Simulation summary

At the AM05 level, CsNa2As (cesium sodium arsenide) (Pmmn) shows a calculated energy gap of 0.16 eV.
At the HSE06 level, BaPtTeS6 (P-31c) shows a calculated energy gap of 1.60 eV.
At the PBEsol level, intermetallic Mo2Co (I4/mcm) shows an elastic constant C33 of 469.8 GPa, an elastic constant C44 of 135.0 GPa, a VRH Poisson's ratio of 0.316, a longitudinal sound velocity vl (polycrystalline) of 6.600 km/s, a shear sound speed (polycrystalline) of 3.421 km/s and a Debye temperature (elastic) of 477.4 K.
At the PET-MAD-S 1.6+D3(BJ) (machine-learned potential) level, RaSrSTe (R3m) shows an arithmetic mean of the Voigt and Reuss shear moduli of 18.65 GPa, an isotropic Young's modulus in the Voigt–Reuss–Hill (VRH) scheme of 48.52 GPa, an elastic constant C11 of 62.68 GPa, an elastic constant C12 of 25.97 GPa, an elastic constant C13 of 32.75 GPa and an elastic constant C33 of 56.38 GPa.